{"formula": "monoclinic HfO2", "sg": "P2_1/c, no. 14", "case": "substitutional niobium impurity at the hafnium site next to a substitutional indium impurity at the hafnium site, net spin 1 μB at charge -1 and 2 μB at charge -2, in a metastable form at charge -1", "xc": "DD-r2SCAN", "remark": "the pair isn't bound at some charges", "(-/2-) level relative to the valence band maximum [eV]": 5.11, "(-/2-) level's depth below the conduction band minimum [eV]": 1.47}
{"formula": "4H-CSi", "sg": "P6_3mc, no. 186", "case": "substitutional oxygen impurity at the carbon site next to a substitutional magnesium impurity at the silicon site, in its lowest form at each charge", "xc": "DD-r2SCAN", "remark": "not checked against measurements", "(+/0) level relative to the valence band maximum [eV]": 0.51, "pressure dependence of the (+1/0) level above E_V, d(E_T − E_V)/dP [meV/GPa]": 0, "∂(E_CBM − ε(+1/0))/∂P [meV/GPa]": 3}
{"formula": "α-Al2O3", "sg": "R-3c", "case": "Bi on Al's site, net spin 0 μB at charge +2 and 1 μB at charge +1", "xc": "r2SCAN", "remark": "this method missed its lab check", "(2+/+) level relative to the valence band maximum [eV]": 1.68, "(2+/+) level's depth below the conduction band minimum [eV]": 5.47}